DFT results

PBEsol gives Ag2IrY3 [P-3m1, #164] a bulk modulus of 96 GPa. r2SCAN+rVV10 gives a neutral Zn vacancy in Cd3Zn2S3Te2 [I-4m2] (30-atom cell, from the pure elements) a defect formation energy of 2.87 eV. HSE06 predicts that BiCuBaSe3 [P21/m, #11] has a shortest distance between two atoms of 2.495 Å. PBEsol gives H4CrO2Cl2 [C2/m, #12] (remark: not the ground state) a lattice constant a of 7.746 Å, a lattice constant b of 8.318 Å and a lattice constant c of 3.827 Å. vdW-DF3-opt1 predicts that CuAuSi(1 1 0) [F-43m, #216] (d_slab = 4.0 Å) (remark: doubtful) has a density of states within about 0.2 eV of the Fermi level of 0.420 states/eV per atom. r2SCAN predicts that Cd4MgS5(11-20) [R3m, #160] (d_slab = 4.1 Å) has a surface energy of 0.42 J/m². r2SCAN gives a Zn substitutional on Mg (5-fold site) in Mg5Si3 [I4/mcm, #140] (1 out of 40) (remark: doubtful: the cells may differ in a second way, such as a distortion that only some of them made, so their differences needn't come from the stated change) a substitution energy of 0.68 eV. rVV10 gives an ultrathin sheet of ZrHfSe2Te2 [Pm, #6] (2L) (remark: doubtful) a work function of 5.06 eV. r2SCAN predicts that Ni4Pt4Mg [I4/mmm, #139] (remark: doubtful) has an energy of formation of -0.22 eV per atom. HISS predicts that V2Sc2O7(0 1 0) [C2/m, #12] (d_slab = 4.4 Å) has a largest spin moment on one atom of 0.821 μB. PBEsol gives a W substitutional on Ta in Al3Ru6Ta2Ti [P-3m1, #164] (12.5% W-doped) a density of states within about 0.4 eV of the Fermi level of 0.438 states/eV per atom. PBEsol predicts that the (110) surface of AlNbO4 [I41md] (9.1 Å film) has an ionization potential of 7.78 eV. PBEsol+SOC predicts that a neutral Si vacancy (next to 2 Ge and 2 Sn) in Sn2SiGe3 [P1, #1] (24-atom host supercell, chemical potentials taken from the elemental phases) (remark: doubtful: it includes the strain energy of another functional's geometry) has a defect formation energy of 1.26 eV. r2SCAN gives the (001) surface of BaIrP [Cmce] (11.5 Å film) a mean distance to the nearest neighbour of 2.576 Å, a distance between the film's outermost nuclei of 10.20 Å and a shortest distance between two atoms of 2.156 Å. rVV10 predicts that NbTi2Se6 [C2/m] has a density of states within about 0.4 eV of the Fermi level of 0.504 states/eV per atom. rVV10 predicts that ZrSHBr [R3m, #160] has a lowest optical phonon at the zone centre (negative if imaginary) of 129.6 cm⁻¹. PBEsol gives Sn3In(0001) [P63/mmc, #194] (d_slab = 8.2 Å) a surface energy of 0.48 J/m². SCAN+rVV10 gives PtSnO4(1 1 0) [I41md, #109] (d_slab = 11.6 Å) (remark: doubtful: it includes the strain energy of another functional's geometry) a surface energy of 1.98 J/m². HSE06+D3(BJ) predicts that PtZrSSe3 [Pm, #6] has a computed widest gap near the Fermi level of 0.786 eV and a computed gap between filled and empty levels of 0.786 eV. r2SCAN gives BaSb2P [C2/m] an energy of formation of -0.64 eV per atom. HSE06 predicts that Ag4TeSe5(1 1 0) [I4/m, #87] (d_slab = 6.2 Å) has a work function of 5.53 eV. r2SCAN predicts that Mo15Ta [Pm-3m, #221] has a density of states within about 0.4 eV of the Fermi level of 0.553 states/eV per atom. PET-MAD-S 1.6 (machine-learned potential) predicts that Bi2SbAu3F18 [Immm] has a volume of 21.1 Å³ per atom. HISS gives a neutral Ca-on-Ru antisite in CaRu2O6 [P-31m] (27-atom cell) (remark: doubtful: the cells may be in different spin or electronic states, so their differences needn't come from the stated change) a computed widest gap near the Fermi level of 1.751 eV and a computed gap between filled and empty levels of 1.751 eV. r2SCAN predicts that an Au substitutional on Pt in In3Pt2 [P-3m1, #164] (1 out of 18) has a lattice constant a of 4.590 Å, a lattice constant c of 5.547 Å, a mean distance from the doped site to its 11 nearest neighbours of 2.958 Å and a change in volume per atom of 0.516 %. HSE06 gives CuMgP(11-20) [P63mc, #186] (d_slab = 9.9 Å) (remark: doubtful: the cells may differ in a second way, such as a distortion that only some of them made, so their differences needn't come from the stated change) an electron affinity of 2.99 eV. LDA gives ZnCd2MgTeS3 [Cm, #8] a hole mass (harmonic mean over directions) of 0.317 m_e. r2SCAN gives Pt2CoFe [Cm, #8] (remark: doubtful: it includes the strain energy of another functional's geometry) an energy of formation of -0.20 eV per atom. MACE-MPA-0 (machine-learned potential) gives CaSrPbBaTe4 [P2/m, #10] a bulk modulus of 35 GPa. HSE06 gives CoSc2Mg(1 1 0) [P4/mmm, #123] (d_slab = 4.4 Å) a computed band gap of 0.00 eV. r2SCAN+rVV10 predicts that NbIr [P4/mmm] has a density of states within about 0.4 eV of the Fermi level of 0.802 states/eV per atom. r2SCAN gives Hg4Zn4TeSSe6 [Pm, #6] a volume of 26.3 Å³ per atom.